Simulation summary

Y2CTe (#194) was studied in r2SCAN, where its mean free path above which phonons carry half of the heat at room temperature (Boltzmann transport, r²SCAN) equals 16.3 nm and its τ_4ph⁻¹/τ_tot⁻¹ for heat-carrying modes (r2SCAN-BTE, T = 300 K) equals 7.0 %.
Sr3ZnON2 (#123) was studied in r2SCAN, where its lattice thermal conductivity along the a axis at room temperature from the Boltzmann transport equation with r2SCAN equals 5.60 W/m-K, its lattice contribution to the thermal conductivity along b at room temperature (Boltzmann transport, r2SCAN meta-GGA) equals 5.60 W/m-K, its c-axis lattice thermal conductivity at room temperature from the Boltzmann transport equation with r2SCAN equals 5.43 W/m-K, its mean free path above which phonons carry half of the heat at room temperature (Boltzmann transport, r²SCAN) equals 24.1 nm, its mean κ_lat at room temperature with no phonon–isotope scattering (r2SCAN phonon BTE) equals 5.62 W/m-K and its τ_4ph⁻¹/τ_tot⁻¹ for heat-carrying modes (r2SCAN-BTE, T = 300 K) equals 11.2 %.